Task: estimate the PBEsol result for the (100) face of GaAl4As5 (space group I-4, no. 82) (13.5 Å thick).
Answer: mean distance to the closest neighbouring atom 2.478 Å, slab thickness between the outermost nuclei 12.49 Å and shortest interatomic contact 2.434 Å

Task: estimate the PBE+D3(BJ) result for a sheet of PTeAsSe2 (space group Cm) (1 layer).
Answer: mean distance to the closest neighbouring atom 2.509 Å, vertical distance between the top and bottom atoms 5.554 Å, cell length a 3.745 Å and b lattice parameter 9.542 Å